First-principles data

According to vdW-DF2, wurtzite AlN (P63mc) (-2.4% biaxial strain in the (11-20) plane, other dimensions held) has an energy relative to the unstrained cell of 18.08 meV/atom and a mean in-plane stress, positive in tension of -11.29 GPa.

At the LDA level, Mg4SSe3 (Pm-3m) (-0.5% uniaxial strain along [001]) shows an energy relative to the unstrained cell of 0.213 meV/atom and a uniaxial stress, positive in tension of -0.648 GPa.

According to LAK, GaNbO4 (F-43m) (+1.5% uniaxial strain along [110]) has an energy relative to the unstrained cell of 0.966 meV/atom and a uniaxial stress, positive in tension of 0.750 GPa.

According to r2SCAN, Ga4SrO7 (C2/c) (uniaxial strain ∥ [010]: +0.75%) has an energy relative to the unstrained cell of 0.301 meV/atom and a uniaxial stress, positive in tension of 0.912 GPa.

According to OFR2, Si2GeSn (Fmm2) (uniaxial strain ∥ [001]: +1%) has an energy relative to the unstrained cell of -0.199 meV/atom and a uniaxial stress, positive in tension of 0.918 GPa.

At the rVV10 level, I8BrCl3 (P1) ((100) biaxial strain, ε∥ = -2.25%, ε⊥ = 0) shows an energy relative to the unstrained cell of 3.718 meV/atom and a mean in-plane stress, positive in tension of -0.736 GPa.

According to r2SCAN, RbSiH2 (C2) ((100) biaxial strain, ε∥ = +2%, ε⊥ = 0) has an energy relative to the unstrained cell of 1.475 meV/atom and a mean in-plane stress, positive in tension of 0.469 GPa.

According to PBEsol, LuY3Ba4O10 (Cm) (under biaxial strain of -2% in the (010) plane) has an energy relative to the unstrained cell of 7.154 meV/atom and a mean in-plane stress, positive in tension of -3.248 GPa.

At the PET-MAD-S 1.6 (machine-learned potential) level, A15 AuV3 ((110) biaxial strain, ε∥ = +1.6%, ε⊥ = 0) shows an energy relative to the unstrained cell of 8.521 meV/atom and a mean in-plane stress, positive in tension of 5.850 GPa.

At the PBEsol level, RhAgCaH6 (F-43m) (uniaxial strain ∥ [001]: +0.75%) shows an energy relative to the unstrained cell of 0.118 meV/atom and a uniaxial stress, positive in tension of 0.555 GPa.

At the r2SCAN level, Sn6STe5 (P-3m1) (under biaxial strain of -3% in the (10-10) plane) shows an energy relative to the unstrained cell of 12.78 meV/atom and a mean in-plane stress, positive in tension of -2.029 GPa.

At the r2SCAN+D4 level, ZnHg3Se4 (R3m) ((11-20) biaxial strain, ε∥ = +2%, ε⊥ = 0) shows an energy relative to the unstrained cell of 8.203 meV/atom and a mean in-plane stress, positive in tension of 2.292 GPa.